Simulation summary

Task: estimate the LAK on r2SCAN geometries result for an O atom (bonded to 2 In and 2 Zn; 3.11 Å from the defect) at an O vacancy holding one H (charge +1; as H on metal; the missing O was bonded to 3 In and 1 Zn; nearest metals In at 2.1 Å, In at 2.3 Å, In at 2.4 Å, Zn at 2.4 Å and Zn at 3.0 Å) in amorphous InGaZnO4 (remark: such values missed their lab check; a learned potential made the glass).
Answer: quadrupole coupling C_Q of ¹⁷O 3.72 MHz